* Rb2PdC2 (P-3m1): r²SCAN mean on site force constant (Rb) 28 N/m, mean on site force constant (Pd) 165 N/m, mean on site force constant (C) 490 N/m
* Cu2MnGeTe2S2 (C2): r²SCAN mean on site force constant (Cu) 63 N/m, mean on site force constant (Mn) 90 N/m, mean on site force constant (Ge) 177 N/m, mean on site force constant (Te) 123 N/m, mean on site force constant (S) 135 N/m
* Sr3Se2S (P-3m1): r2SCAN+rVV10 mean on site force constant (Sr) 80 N/m, mean on site force constant (Se) 79 N/m, mean on site force constant (S) 74 N/m
* MnIn2TiO6 (R3): r2SCAN+U mean on site force constant (Mn) 147 N/m, mean on site force constant (In) 258 N/m, mean on site force constant (Ti) 325 N/m, mean on site force constant (O) 186 N/m